In₃Au (space group Fm3̄m) by PBEsol+SOC (remark: doubtful: it includes the strain energy of another functional's geometry) → formation energy 0.02 eV/atom